DFT results

Within HSE06, B on Ge's site in Ge7Si25 in P1 (site 1a at 0.87 0.37 0.75) is found to have a (0/−) acceptor level above the valence band of 0.03 eV and a (0/−) acceptor level below the conduction band of 1.03 eV.
The O–O complex (OF–OF) in calcium fluoride in Fm-3m was studied in HSE06, where its (2+/+) double donor level above the valence band equals 2.31 eV, its (2+/+) double donor level below the conduction band equals 7.14 eV, its (+/0) donor level above the valence band equals 4.32 eV, its (+/0) donor level below the conduction band equals 5.13 eV, its (0/2−) transition level above the valence band equals 5.33 eV and its (0/2−) transition level below the conduction band equals 4.12 eV.